rhombohedral ordered Cd₀.₂Zn₀.₈S in R3m, no. 160, +2.4% (0001) biaxial strain by r2SCAN meta-GGA -> strain energy 9.458 meV atom⁻¹, direction-averaged in-plane stress σip (positive for tension) 3.074 GPa
monoclinic Ge₈S₃Se₄Te in Pm, no. 6 by rev-vdW-DF2 -> average volume per atom 23.2 Å³/atom
cubic WHfEuAgO₆ in F-43m, no. 216 by PBEsol+U -> theoretical electronic band gap 0.00 eV
GaInSSe, atomically thin sheet, in-plane εxx = εyy = -1.5% by HSE06 hybrid DFT -> theoretical Eg (direct) 2.475 eV
rhombohedral Co₃Mg₂LiO₈ in R3m, no. 160 by DFT (PBEsol) -> ΔEf -1.72 eV atom⁻¹
cubic Hf₂CdSrO₆ in Fm-3m, no. 225 by SCAN (remark: doubtful: the gap is so narrow that the bands may be inverted) -> harmonic average of the effective mass of holes over crystal directions 1.576 m_e
Au3AsS3 in R3c by HSE06@PBE -> theoretical electronic band gap 1.98 eV
trigonal Cd₆SSe₄Te in P3m1, no. 156 by Stillinger-Weber (force field) -> modulus of rigidity (Hill average) 29.27 GPa, VRH-averaged elastic modulus E 73.89 GPa, elastic constant C11 90.82 GPa, elastic constant C12 32.80 GPa, elastic constant C13 29.95 GPa, elastic constant C33 99.01 GPa